First-principles data

| formula | system | method | remark | result |
|---|---|---|---|---|
| amorphous Si3N4 surface with 4.3 NH2 nm⁻² and 4.3 NH nm⁻² | reaction Ru(tmm)(CO)3 → Ru(tmm)(CO)2* + CO (Ru(tmm)(CO)3 = tricarbonyl(trimethylenemethane)ruthenium) at a full inhibitor layer of butanoic acid (bound by nPrCOOH + NH2* → C4H7O2* + NH3; 4.3 per nm²), less one molecule per cell,, lateral cell area: 1.16 nm² | r2SCAN+rVV10 | one patch of a glass that a learned potential made; the slab has a lower form | QTAIM charge of the reacting N atom at the transition state -1.92 e; QTAIM charge of the reacting Ru atom at the transition state 0.86 e; QTAIM charge of the reacting C atom at the transition state 1.12 e |
| H-terminated AlN(000-1) | reaction SiH4(g) + H* → SiH3* + H2(g) (exchange with a surface group; the molecule's H atom bonds to the surface group's H atom, and the rest of the molecule stays on the surface) at a surface N atom, H coverage of 3/4 monolayer, surface supercell of 1.00 nm² | r2SCAN+rVV10 | - | qB(reacting N, TS) -2.27 e; qB(reacting Si, TS) 2.85 e |